W (Im-3m) (under a constant hydrostatic tension of 2 GPa, in shear on (112) along [-1-11], other stresses relaxed, stress and strain counted from the hydrostatic state) was studied in r2SCAN meta-GGA, where its shortest W-W distance (among the unstrained crystal's neighbours, at the highest stress) equals 2.67 Å and its longest W-W distance (among the unstrained crystal's neighbours, at the highest stress) equals 3.47 Å.